Calculations on Na2LiH3I2ClBr3 [P1] with PBEsol+D3 (remark: doubtful: it includes the strain energy of another functional's geometry) yield a mixing energy relative to Li3H3I2ClBr3 and Na3H3I2ClBr3 in the Cm structure of 1.338 meV atom⁻¹.